{"formula": "Na2ZnSiSe4", "sg": "I-4, #82", "xc": "HSE06 hybrid DFT", "calculated energy gap [eV]": 3.3}
{"formula": "ordered In0.5Al0.5P0.5Sb0.5", "sg": "P222_1, #17", "xc": "PBEsol+D3(BJ)", "calculated energy gap [eV]": 0.2}
{"formula": "CS2", "sg": "Cmce, #64", "case": "at a pressure of 0.5 GPa", "xc": "HSE06+D3", "calculated energy gap [eV]": 4.0}
{"formula": "Cd2As3I", "sg": "C2/c, #15", "xc": "HSE06@PBE", "calculated energy gap [eV]": 1.3}
{"formula": "Y2Mn2Ga2B", "sg": "C2/m, #12", "xc": "HSE06 hybrid DFT", "calculated energy gap [eV]": 0.0}
{"formula": "C14H16N2O6", "sg": "P-1", "case": "at 4 GPa", "xc": "DD-r2SCANH", "calculated energy gap [eV]": 3.0}
{"formula": "NbMo", "sg": "Pm-3m, #221", "case": "under uniaxial strain of -1% in the [110] direction", "xc": "GGA-PBEsol", "calculated energy gap [eV]": 0.0}
{"formula": "HgGa4As4S", "sg": "R3m, #160", "xc": "r2SCAN meta-GGA", "calculated energy gap [eV]": 0.7}
{"formula": "Sc2CoAl4Ge2", "sg": "I4/mmm, #139", "xc": "r2SCAN+SOC", "calculated energy gap [eV]": 0.0}
{"formula": "Sc2PdSi2", "sg": "C2/m, #12", "case": "under uniaxial strain of +1.2% in the [001] direction", "xc": "HSE06 hybrid DFT", "calculated energy gap [eV]": 0.0}
{"formula": "ScPd3B", "sg": "Pm-3m, #221", "case": "keeping the LaPd3B lattice", "xc": "PBEsol+SOC", "calculated energy gap [eV]": 0.0}
{"formula": "tetragonal BiFeO3", "case": "under uniaxial strain of +1.2% in the [110] direction", "xc": "rev-vdW-DF2", "calculated energy gap [eV]": 0.5}
{"formula": "Cs3K2AuBi2", "sg": "R-3m, #166", "case": "under +5.4% shear between [0001] and [11-20]", "xc": "HSE06 hybrid DFT", "calculated energy gap [eV]": 1.0}
{"formula": "AlGaNAs", "sg": "Pmm2, #25", "case": "Pmm2 configuration, 67% heteroatomic pairs", "xc": "r2SCAN meta-GGA", "calculated energy gap [eV]": 0.0}
{"formula": "Mg3Pd4Al2", "sg": "P-3m1", "case": "on the lattice of Mg3Pd4Hg2", "xc": "HSE06 hybrid DFT", "calculated energy gap [eV]": 0.0}
{"formula": "Hf3Zr2TaN6", "sg": "P3m1, #156", "xc": "HISS", "calculated energy gap [eV]": 0.0}
{"formula": "CuFeSb", "sg": "P4/nmm, #129", "xc": "GGA-PBEsol", "calculated energy gap [eV]": 0.0}
{"formula": "SrLa2SnO6", "sg": "R-3, #148", "xc": "DSH", "calculated energy gap [eV]": 6.5}
{"formula": "stannite Cu2ZnGeSe4", "case": "(100) plane strained biaxially by +1%", "xc": "HSE06 hybrid DFT", "calculated energy gap [eV]": 0.8, "measured": "unstrained Cu2ZnGeSe4 (phase not stated): band gap = 1.63 eV (direct)"}
{"formula": "NaTlAu2I4", "sg": "I222, #23", "xc": "LC-ωPBE", "calculated energy gap [eV]": 7.7}
{"formula": "Ti3V2N4", "sg": "C2/m", "case": "at 12 GPa", "xc": "HSE06 hybrid DFT", "calculated energy gap [eV]": 0.0}
{"formula": "ordered ScTe0.5S0.5", "sg": "R3m, #160", "case": "ε_biax = +2% in the (10-10) plane, all other strains zero", "xc": "GGA-PBEsol", "calculated energy gap [eV]": 0.0}
{"formula": "RbCl3", "sg": "R-3m, #166", "xc": "vdW-DF-cx", "calculated energy gap [eV]": 2.4}
{"formula": "Cu4Hf2Te5S", "sg": "Cm", "xc": "GGA-PBEsol", "remark": "doubtful: the gap is so narrow that the bands may be crossed or inverted", "calculated energy gap [eV]": 0.1}